First-principles data

According to GLLB-SC, an isolated sheet of ordered Sn0.75Ge0.25SSe (No. 156) (1 layer thick) has an effective mass of electrons of 0.40 m_0.